Calculated properties

| Formula | Symmetry | Functional | Theoretical VBM–CBM gap [eV] |
|---|---|---|---|
| KHf2SbO6 | R3m | HSE06 | 5.13 |
| BiSbI₄Cl₂ | Cm | r²SCAN+D4 | 2.03 |
| AlSnSbO6 | P312 | HSE06 | 3.53 |
| Cu₂CoRhO₄ | R3̄m | DD-r²SCANH with spin-orbit coupling | 1.71 |